Calculated properties

- CH2CHCH2 adsorbed on Co/Si-terminated CoSi(100): optB88-vdW//rev-vdW-DF2 (remark: the same calculation in rev-vdW-DF2 missed its lab check) formation energy (reference species: CH4(g), H2(g)) 1.83 eV
- O(ads) on Mo(110) predosed with O to 9.1 atoms per nm², lateral cell area: 1.75 nm²: rev-vdW-DF2 (remark: this method missed its lab check on clean surfaces) formation energy (reference species: H2O(g), H2(g)) -1.32 eV
- V_O near the a-Al2O3/a-InGa3Zn2O8 interface, layer: amorphous InGa3Zn2O8, distance from interface 2: 2.8 Å, bonded atoms: 3 Ga + 1 Zn, Fermi level: VBM of a-InGa3Zn2O8, reference: O2 molecules: HISS (remark: one site in one model; not checked against measurements) defect formation energy E_f for q = +1 1.58 eV, defect formation energy E_f for q = 0 4.55 eV
- NH2N adsorbed on Cu(111): rev-vdW-DF2 (remark: this method missed its lab check) formation energy (reference species: NH3(g), H2(g)) 2.17 eV